Task: estimate the r²SCAN+rVV10 result for Au3TaSe4 (P-43m).
Answer: density 8.30 g/cm³, energy above competing phases 112 meV/atom and cohesive energy 4.11 eV/atom

Task: estimate the r2SCAN result for BaLaMgAsO6 (F-43m).
Answer: energy of formation -2.75 eV per atom

Task: estimate the r2SCAN result for Cr3SiTe3 (P63/m).
Answer: volume 24.4 Å³ per atom

Q: What does HSE06 give for Ba2CeCdO5 (Ima2)?
A: The calculated band gap is 3.99 eV.

Q: What does HSE06 give for RbKBa4O5 (P2/m)?
A: The calculated least direct gap is 2.62 eV and the calculated band gap with spin-orbit coupling is 2.58 eV.

Q: What does r2SCAN give for Mn2Al2Ge(001) (P4/nmm)?
A: The surface energy is 1.24 J/m².

Q: What does r2SCAN give for Ba7I2F12 (P-6)?
A: The shear modulus is 23 GPa and the Young's modulus is 59 GPa.

Q: What does r2SCAN give for Sm2NiSiF2 (P6_3/mmc)?
A: The energy of formation is -2.38 eV per atom.